intermetallic MgTiIn$_2$ in P4/mmm, No. 123; r2SCAN+rVV10; formation energy: -0.15 eV/atom
SrCu3Sn4O12 in Im-3; r2SCAN+U+rVV10; formation energy: -1.79 eV/atom
lead bismuth selenide (Pb$_2$Bi$_2$Se$_5$) in P$\bar{3}$m1, No. 164; r2SCAN+rVV10; formation energy: -0.54 eV/atom
Zn$_2$NI in Pnma, No. 62; r2SCAN meta-GGA; formation energy: -0.34 eV/atom
Ta3Sn in Pm-3n; r2SCAN meta-GGA; formation energy: -0.08 eV/atom
CaAl4O7 in C2/c; r2SCAN0; formation energy: -3.38 eV/atom; vs observed: formation enthalpy = -3994 kJ/mol (298 K)
Bi4SnTe7 in P-3m1; r2SCAN+rVV10; formation energy: -0.27 eV/atom; vs observed: formation enthalpy = -255.8 kJ/mol (298 K, EMF)
intermetallic Pd$_5$HgZn$_2$ in I4/mmm, No. 139; r2SCAN+rVV10; formation energy: -0.44 eV/atom
barium zinc silicide (Ba$_2$Zn$_3$Si) in Fmmm, No. 69; r2SCAN meta-GGA; formation energy: -0.32 eV/atom
Li$_3$CuO$_2$F$_2$ in Cmmm, No. 65; r2SCAN+U+rVV10; formation energy: -2.19 eV/atom
potassium sodium tungsten oxide (K$_3$NaW$_2$O$_8$) in C2/c, No. 15; HSE06 hybrid DFT; formation energy: -2.19 eV/atom
MgZrAl2 in P4/mmm; r2SCAN meta-GGA; formation energy: -0.41 eV/atom
intermetallic LiTaNb$_2$ in Cmmm, No. 65; r2SCAN meta-GGA; formation energy: 0.17 eV/atom
gallium aluminum sulfide (GaAlS$_3$) in Cc, No. 9; HSE06 hybrid DFT; formation energy: -0.99 eV/atom
CdCN$_2$ (cadmium carbodiimide) in R$\bar{3}$m, No. 166; r2SCAN meta-GGA; formation energy: -0.02 eV/atom
magnesium mercury oxide (Mg$_3$HgO$_4$) in Cm, No. 8; HSE06 hybrid DFT; formation energy: -2.03 eV/atom
scandium niobium germanide (ScNbGe) in P4/nmm, No. 129; DFT (PBEsol); formation energy: -0.69 eV/atom
barium yttrium fluoride (Ba$_2$YF$_7$) in C2/c, No. 15; r2SCAN meta-GGA; formation energy: -4.30 eV/atom
SrLu$_2$O$_4$ (strontium lutetium oxide) in Cmcm, No. 63; PBE0; formation energy: -3.42 eV/atom
Cu$_2$CdSiSeS$_3$ in Cm, No. 8; r2SCAN meta-GGA; formation energy: -0.59 eV/atom
calcium iridium oxide (Ca$_2$IrO$_3$) in Immm, No. 71; r2SCAN meta-GGA; formation energy: -2.23 eV/atom
LiH$_2$PO$_4$ (lithium phosphate monobasic) in Pna2$_1$, No. 33; r2SCAN+rVV10; formation energy: -1.98 eV/atom; vs observed: formation enthalpy = -1586.6 kJ/mol, or -2.0555 eV/atom (298 K)
titanium telluride (TiTe$_4$) in P4/mcc, No. 124; r2SCAN+rVV10; formation energy: -0.47 eV/atom
LBO (LBO); r2SCANh; formation energy: -2.61 eV/atom; vs observed: formation enthalpy = -2335.9 kJ/mol (orthorhombic, 298 K)
In4AsP3 in I-42m; r2SCAN+rVV10; formation energy: -0.35 eV/atom
CaRh2Si2 in I4/mmm; r2SCAN meta-GGA; formation energy: -1.05 eV/atom
orthorhombic praseodymium orthogallate; r2SCAN+rVV10; formation energy: -2.98 eV/atom
intermetallic Ti$_6$Zn$_5$In in P4/mmm, No. 123; r2SCAN meta-GGA; formation energy: -0.22 eV/atom
magnesium mercury cadmium telluride (MgHg$_2$Cd$_2$Te$_5$) in R3m, No. 160; r2SCAN+rVV10; formation energy: -0.47 eV/atom
cadmium niobium oxide (Cd$_3$Nb$_6$O$_{11}$) in P$\bar{3}$m1, No. 164; r2SCAN+rVV10; formation energy: -2.20 eV/atom
yttrium hafnium nitride (YHf$_3$N$_4$) in R$\bar{3}$m, No. 166; DFT (PBEsol); formation energy: -1.90 eV/atom
niobium indium carbide MAX phase; r2SCAN meta-GGA; formation energy: -0.53 eV/atom